## Cd2Mn2SeTe3 in P3m1, No. 156, uniaxial strain ∥ [1-100]: +1%
PET-OMat-S (machine-learned potential) results
average volume per atom: 26 Å^3/atom

## wurtzite CuCl in P63mc
GW (G0W0@PBE) results
theoretical band-gap energy: 1.5 eV
lab value: CuCl (zincblende, F-43m): band gap = 3.4 eV

## ordered Ba0.5Sr0.5Cl2 in P4/mmm, No. 123
LDA results
C33: 78.98 GPa
C44: 12.37 GPa
Poisson's ratio (Voigt–Reuss–Hill average): 0.350
polycrystalline P-wave velocity: 4.353 km s⁻¹
transverse acoustic velocity v_T in polycrystalline form: 2.092 km s⁻¹
Debye temperature from elastic constants: 231.0 K

## ScLaO3 in C2/c
MACE-MPA-0 (machine-learned potential) results
remark: without LO-TO splitting
ω_max(Γ): 662 1/cm

## CuZrWO6 in P4_2nm, No. 102, +2% biaxial strain in (110), no Poisson relaxation
PBEsol results
remark: doubtful
strain energy: 11.43 meV per atom

## CuAl5 in P-3m1, No. 164, uniaxial ε_[0001] = -4.5%, ε_⊥ = 0
MACE-MPA-0 (machine-learned potential) results
strain energy: 12.11 meV per atom
axial stress under uniaxial loading (tensile positive): -5.961 GPa

## WO3 in P-421m, +2.4% biaxial strain in the (001) plane, other dimensions held
r²SCAN results
theoretical minimum direct band gap: 1.990 eV
lab value: unstrained WO3 (P21/c): smallest direct gap = 3.5 eV (direct optical gap, photoelectrochemical)

## AgCu in P3m1, No. 156, -2.25% biaxial strain in (11-20), no Poisson relaxation
r²SCAN results
DOS within ~0.2 eV of E_F: 0.266 states/eV per atom
average band velocity magnitude at E_F: 11.88 10⁵ m/s
mean in-plane stress σ_∥ (positive = tensile): -6.895 GPa

## B1 zinc sulfide
PBE results
arithmetic mean of the Voigt and Reuss shear moduli: 45.63 GPa
Young's modulus (Voigt–Reuss–Hill average): 116.7 GPa
C11: 137.5 GPa
C12: 63.42 GPa
C44: 52.47 GPa
lab value: ZnS (phase not stated): Young's modulus = 74 GPa; ZnS (β, F-43m): shear modulus = 31.2 GPa

## InScO3 in R3c, No. 161
MACE-MPA-0 (machine-learned potential) results
incompressibility: 162 GPa

## Hf2V2GeSi in P4mm, No. 99
PET-OMat-S (machine-learned potential) results
remark: without LO-TO splitting
ω_max(Γ): 364 1/cm

## Mo2S3Te in P-6m2, -1% biaxial strain in the (0001) plane
PBE+D3(BJ) results
average volume per atom: 18 Å^3/atom

## ordered In0.5Al0.5N in P3m1, No. 156
PBE0 results
theoretical minimum direct band gap: 2.806 eV
lab value: In0.5Al0.5N (alloy, wurtzite, P63mc): optical gap = 2.56 eV (film, sputtered on sapphire, degenerate n-type 10^20-10^21 cm-3, Burstein-Moss shifted)

## Fe6CoPt in P4/mmm, No. 123, under biaxial strain of +0.8% in the (100) plane
PBEsol results
c lattice constant: 5.804 Å
density ρ: 10.29 g/cm3
mean nearest-neighbour distance: 2.456 Å
shortest Pt nearest-neighbour distance: 2.528 Å
longest Pt bond length in the first coordination shell: 2.546 Å
ε_⊥ (normal to the (100) plane): -0.649 %

## BiAlO3 in R3m, No. 160
AM05 results
theoretical band-gap energy: 2.4 eV

## Ta4NiAl11 in C222, No. 21, under biaxial strain of -2% in the (001) plane
LDA results
longest Al bond length in the first coordination shell: 2.843 Å
ε_⊥ (normal to the (001) plane): 0.715 %